Computed values

[PBEsol] Zn4S3Se in No. 156, at a pressure of 3 GPa: change in volume = -3.629 %
[PBEsol] NaInB2C2 in No. 164, at a pressure of 3 GPa: change in volume = -2.541 %
[rev-vdW-DF2] WBiI in No. 187, at a pressure of 2 GPa: change in volume = -3.761 %
[PBEsol] TaVS5 in No. 107, at a pressure of 2 GPa: change in volume = -3.552 %
[PBEsol] Al6P5As in P-4m2, at 3 GPa: change in volume = -3.265 %
[PBE] SnGeN2 in I-42d, at 9 GPa: change in volume = -8.109 %
[rev-vdW-DF2] Pb2Si4C3Ge3 in P3m1, at 1 GPa: change in volume = -1.392 %
[PBE] LiZn3B in No. 191, at a pressure of 3 GPa: change in volume = -4.041 %
[PBE] Ce3HfO8 in P4/mmm, at 4.5 GPa: change in volume = -2.217 %
[PBE] K6IrCrF12 in R-3m, at 2 GPa: change in volume = -4.619 %
[PBE] BiCuSeO in No. 129, at a pressure of 16 GPa: change in volume = -13.84 %
[PBE] MoAl2 in I41/amd, at 4 GPa: change in volume = -2.589 %
[PBEsol] hafnium titanate in No. 119, at a pressure of 2.5 GPa: change in volume = -1.294 %
[r2SCAN+D3(BJ)] Sb2PI in No. 156, at a pressure of 3 GPa: change in volume = -6.661 %
[PBE+D3(BJ)] Sn2SSe2Te in P3m1, at 4 GPa: change in volume = -8.468 %
[PBE+D3(BJ)] GeSc2Se2Te2 in No. 160, at a pressure of 2 GPa: change in volume = -6.178 %
[PBEsol] Ba3Hf3Al2 in No. 115, at a pressure of 1.5 GPa: change in volume = -3.746 %
[PBE] hexagonal barium titanium sulfide in No. 194, at a pressure of 6 GPa: change in volume = -10.30 %
[PBE] La2ScTiO6 in P4/mmm, at 2 GPa: change in volume = -1.171 %
[PBEsol] RbLuAsI in No. 160, at a pressure of 4 GPa: change in volume = -10.22 %
[PBE] CdS in P63mc, at 0.5 GPa: change in volume = -0.933 %
[PBE+D3(BJ)] GeSiC2 in R3m, at 3 GPa: change in volume = -22.71 %
[PBE] InAlO3 in P63/mmc, at 6 GPa: change in volume = -3.027 %
[PBE] FePt2Ni in No. 123, at a pressure of 3 GPa: change in volume = -1.361 %